Computed values

| Compound | Case | Theory | Remark | Result |
|---|---|---|---|---|
| alpha-aluminium oxide | point defect Ru$_{\mathrm{Al}}$, charge +1, spin 1, about C1 symmetry, nucleus: Ru with 6 O at 1.93 to 1.99 Å, part of the defect and with the most spin | DD-PBE0 on HSE06 geometries | transition-metal guests' couplings missed their lab check; the orbital term is left out, and may be large | one third of the trace of the ¹⁰¹Ru hyperfine tensor 83.5 MHz; dipolar hyperfine coupling T of ruthenium-101 (A∥ = a$_{iso}$ + 2T) -20.3 MHz |
| elementary step H$_{2}$* → 2H* on Mo(321) with a Cl precoverage of 7.2 × 10¹⁴ atoms/cm² | A = 1.11 nm² | rev-vdW-DF2 | not checked against measurements | surface reaction energy ΔE, each adsorbate in its own cell -0.98 eV |
| R3m InGaZnO$_{4}$ with 11.1% of the Zn atoms replaced by Ce (1.4×10²¹ cm⁻³) | Ga and Zn ordered into separate layers, periodic impurities in the neutral charge state, lattice vectors from r2SCAN before doping, SOC off | TASK on r²SCAN geometries | not checked against measurements | computed host E$_{g}$ without dopants 2.671 eV |
| hydroxylated (101) face of α-cristobalite SiO$_{2}$ with 4.9 OH nm⁻² present as single silanols | band of the rock of CH3 bonded to C (the 4th highest in wavenumber of 5 such; one mode per cell) at the reacting site after the step O-SiMe3* + [AlMe2(OiPr)]2 → O-Al2Me3(OiPr)2* + SiMe4 (earlier: SiMe3(NMe2) binds at O-H and loses NMe2 as HNMe2), simulation cell of 1.6 nm² | r²SCAN+rVV10 | the product may have lower forms | relative weight of the specified vibration in the band 28 % |